Compound & Space group & Case & Method & Result & lab value \\
\hline
B1 PbS & - & - & r2SCAN+rVV10 & E$_{form}$ -0.67 eV per atom & formation enthalpy -100.4 kJ/mol (298 K) \\
KNiAl$_2$(PO$_4$)$_3$·2H$_2$O & C2/c & - & r2SCAN+U & highest lattice vibrational frequency 3575 cm⁻¹; frequency of the uppermost LO branch as q → 0 3575 cm⁻¹; arithmetic mean of the phonon frequencies 691 cm⁻¹; Debye temperature θ$_D$ from the average phonon frequency 1325 K; width of the largest phonon bandgap 1792 cm⁻¹; vibrational energy at 0 K 128.4 meV/atom & - \\
Cu$_2$MnO$_5$ & P$\bar{1}$ & - & HSE06 & electronic part of the relative permittivity (ε$_{el}$) 8.84; refractive index (RI) 2.97; birefringence magnitude 0.914; reflectivity below the band gap 0.247; electronic polarizability α$_e$ 17.0 Å³ per formula unit & - \\
orthorhombic Tb$_2$TiO$_5$ & - & absolute temperature 600 K & r²SCAN & phonon thermal conductivity 3.9 W m⁻¹ K⁻¹; κ$_{lat}$ without phonon-isotope scattering 3.9 W m⁻¹ K⁻¹; lattice thermal conductivity of a polycrystal with 100 nm grains 2.8 W m⁻¹ K⁻¹; phonon thermal diffusivity D$_{ph}$ 1.4 mm²/s; constant-volume heat capacity 2.84 MJ/(m³ K); heat-capacity-weighted anharmonic phonon linewidth as a percentage of frequency 4.6 & - \\
FeOSe & P2$_1$/c & - & r2SCAN+U and HSE06 & frequency of the highest polar LO mode 564 cm⁻¹ & - \\
TeSe & P1 & electron transport & HSE06 + spin-orbit coupling & thermoelectric power at 600 K and a carrier density of 1e+18 cm⁻³ -457 μV/K; thermoelectric power at 600 K and a carrier density of 1e+19 cm⁻³ -273 μV/K; thermoelectric power at 600 K and a carrier density of 1e+20 cm⁻³ -147 μV/K; thermoelectric power at 600 K and a carrier density of 1e+21 cm⁻³ -88 μV/K & - \\
stannite Cu$_2$CdSiTe$_4$ & I$\bar{4}$2m & - & HSE06 + spin-orbit coupling & intrinsic S at 600 K -280 μV/K; intrinsic S at 900 K -193 μV/K & - \\
GaHfSbO6 & P42nm & - & r²SCAN & E$_{form}$ -2.43 eV per atom & - \\